HSE predicts that InCrCl$_4$ (C2/c) has a magnitude of the largest Cr magnetic moment within atomic spheres of 2.73 Bohr magnetons.

HSE gives AgPb(CO$_3$)$_2$ (C2/c) a magnitude of the largest Ag magnetic moment within atomic spheres of 0.48 Bohr magnetons.

HSE gives Cu$_2$MnO$_4$ (Fddd) a magnitude of the largest Mn magnetic moment within atomic spheres of 3.37 Bohr magnetons and a magnitude of the largest Cu magnetic moment within atomic spheres of 0.49 Bohr magnetons.

HSE gives CrVAsO6 (P42nm) a magnitude of the largest Cr magnetic moment within atomic spheres of 2.40 Bohr magnetons and a magnitude of the largest V magnetic moment within atomic spheres of 0.82 Bohr magnetons.

HSE gives AgNiAlF$_6$ (P$\bar{3}$1c) a magnitude of the largest Ni magnetic moment within atomic spheres of 1.76 Bohr magnetons.

HSE gives Sc$_2$PdGe$_2$ (C2/m) a magnitude of the largest Sc magnetic moment within atomic spheres of 0.14 Bohr magnetons.

HSE gives Sr$_2$V(BO$_3$)$_2$ (R$\bar{3}$m) a magnitude of the largest V magnetic moment within atomic spheres of 2.25 Bohr magnetons.

HSE gives Rb$_3$Cu$_2$CoF$_9$ (Cm) a magnitude of the largest Co magnetic moment within atomic spheres of 2.62 Bohr magnetons and a magnitude of the largest Cu magnetic moment within atomic spheres of 0.82 Bohr magnetons.